At the r²SCAN+D4 level, cinnabar-type mercury(II) selenide shows an E_form of -0.26 eV/atom. When HgSe (F-43m) is measured, the formation enthalpy is -43.3 kJ/mol.
According to r2SCAN, CoFeSeS3 (Pm) has an E_form of -0.41 eV/atom.
According to r2SCAN, the Ba-Pt-Ga compound BaPtGa (P2₁3) has an E_form of -0.92 eV/atom.
At the r2SCAN level, the Mg-Cd-Sn compound MgCdSn (P6₃mc) shows an E_form of -0.03 eV/atom.